Calculated properties

At the GGA-PBEsol level, AlB2-type LuB2 (P6/mmm) shows an electron mean free path at room temperature of 11.73 nm.
According to GGA-PBEsol, cubic CdTe has a polycrystalline shear modulus in the Voigt-Reuss-Hill approximation of 14.04 GPa, a Hill Young's modulus EH of 37.85 GPa, a single-crystal elastic constant C11 of 52.73 GPa, a single-crystal elastic constant C12 of 35.74 GPa and a single-crystal elastic constant C44 of 19.66 GPa. Measurements on it find a shear modulus of 14.2 GPa, a Young's modulus of 37.3 GPa, a C11 of 53.5 GPa (300 K), a C12 of 38.4 GPa (zincblende) and a C44 of 19.9 GPa (cubic, single crystal).
At the GGA-PBEsol level, AuCu3-type YIn3 (Pm-3m) shows a bulk modulus of 63 GPa.
At the B3LYP level, hexagonal diamond Si (P63/mmc) (-3% biaxial strain in the (10-10) plane) (remark: doubtful: the step to a band edge, which was taken from another method's bands, may not hold here) shows a calculated electronic band gap of 1.1 eV. Measurements on unstrained Si (4H, P63/mmc) find an optical gap of 1.2 eV (single crystal).
At the RPBE level, LaAl₂Ge₂ (No. 164) (remark: doubtful: it includes the strain energy of another functional's geometry) shows a formation enthalpy of -0.4 eV/atom.
At the SCAN level, orthorhombic BaCl₂ (No. 62) (remark: doubtful) shows a hole conductivity effective mass (directional harmonic mean) of 1.356 mₑ.
At the DFT-LDA level, Ga₂AlN₃ (No. 156) shows a hole conductivity effective mass (directional harmonic mean) of 0.498 mₑ.
At the GGA-PBE level, dolomite CaMgC₂O₆ (No. 148) (-3% biaxial strain in the (0001) plane) (remark: doubtful) shows a hole conductivity effective mass (directional harmonic mean) of 3.496 mₑ.